DFT results

r2SCAN meta-GGA predicts that MnBeF₆ [P2₁/c, No. 14] has a density ρ of 2.96 g/cc, an energy above the lowest-energy combination of other phases of 5 meV per atom and a cohesive energy of the solid of 4.45 eV/atom.

r2SCAN meta-GGA predicts that D03 GaFe₃ has a density ρ of 8.10 g/cc, an energy above the lowest-energy combination of other phases of 65 meV per atom, a cohesive energy of the solid of 4.27 eV/atom and a N(E_F) of 1.19 per eV per atom.

In the lab, As2O5 (P212121) shows a cohesive energy of 4.32 eV per atom. In the lab, As2O5 (phase not stated) shows a density of 4.32 g/cm³ (amorphous powder). r2SCAN+rVV10 gives As₂O₅ (arsenic(V) oxide) [C2/c, No. 15] a density ρ of 5.06 g/cc, an energy above the lowest-energy combination of other phases of 68 meV per atom and a cohesive energy of the solid of 4.10 eV/atom.

r2SCAN+rVV10 gives Na₆Cd₂O₈ [P6̄m2, No. 187] a density ρ of 4.12 g/cc, an energy above the lowest-energy combination of other phases of 67 meV per atom and a cohesive energy of the solid of 3.20 eV/atom.

r2SCAN meta-GGA gives CrSrN₂ [I4̄2d, No. 122] a density ρ of 4.87 g/cc, an energy above the lowest-energy combination of other phases of 183 meV per atom and a cohesive energy of the solid of 4.57 eV/atom.

As measured, VOF (rutile, P42/mnm) has a density of 4.46 g/cm³ (directly observed density). r2SCAN+U predicts that VOF (vanadium(III) oxyfluoride) [P2/m, No. 10] has a density ρ of 4.40 g/cc and an energy above the lowest-energy combination of other phases of 64 meV per atom.

r2SCAN+rVV10 predicts that Ga2SiTe5 [I-42d] has a density ρ of 5.33 g/cc, an energy above the lowest-energy combination of other phases of 21 meV per atom and a cohesive energy of the solid of 3.18 eV/atom.

r2SCAN meta-GGA predicts that InLa₂Li [Fm3̄m, No. 225] has a density ρ of 5.43 g/cc, an energy above the lowest-energy combination of other phases of 39 meV per atom, a cohesive energy of the solid of 3.32 eV/atom and a N(E_F) of 0.92 per eV per atom.

r2SCAN meta-GGA predicts that Sn₃Mn₅Zr₂ [I4/mmm, No. 139] has a density ρ of 7.16 g/cc, an energy above the lowest-energy combination of other phases of 13 meV per atom, a cohesive energy of the solid of 4.00 eV/atom and a N(E_F) of 0.44 per eV per atom.

In the lab, Sc2Se3 (Fddd) shows a cohesive energy of 4.91 eV per atom (heats of formation). In the lab, Sc2Se3 (Sc2S3 type, orthorhombic, Fddd) shows a density of 4.55 g/cm³ (298 K). r2SCAN+rVV10 predicts that Sc₂Se₃ (scandium(III) selenide) [C2/m, No. 12] has a density ρ of 4.57 g/cc and a cohesive energy of the solid of 5.28 eV/atom.

r2SCAN meta-GGA predicts that PdB₃ [P1̄, No. 2] has a density ρ of 6.27 g/cc, an energy above the lowest-energy combination of other phases of 86 meV per atom, a cohesive energy of the solid of 5.69 eV/atom and a N(E_F) of 0.12 per eV per atom.

r2SCAN meta-GGA predicts that SrNb2 [I4/mmm] has a density ρ of 5.06 g/cc, an energy above the lowest-energy combination of other phases of 331 meV per atom and a cohesive energy of the solid of 4.56 eV/atom.